clean rutile TiO$_2$(110) surface, adsorbed product of the step NH3 → NH2* + H* (NH3 dissociates at a bond to H), coverage = 0.87/nm2
functional: r2SCAN on r2SCAN+rVV10 geometries
remark: the product may have lower forms
adsorbate-induced vacuum level shift relative to the adsorbate-free surface: -0.60 eV

SiO$_2$(101) (α-cristobalite, single SiOH: 4.9 nm⁻²), adsorbed product of the step O-H* + Y(MeCp)3 → O-Y(MeCp)2* + MeCpH, coverage = 0.61/nm2
functional: r2SCAN on r2SCAN+rVV10 geometries
remark: the product may have lower forms
adsorbate-induced vacuum level shift relative to the adsorbate-free surface: -0.14 eV

fluorinated m-HfO$_2$(001) with 7.6 bridging F/nm², intact adsorbed B2H6, coverage = 0.95/nm2
functional: r2SCAN on r2SCAN+rVV10 geometries
remark: one of several forms of this termination; the surface is metastable, as it has a lower form; at best metastable, as a reacted form is lower
adsorbate-induced vacuum level shift relative to the adsorbate-free surface: -0.33 eV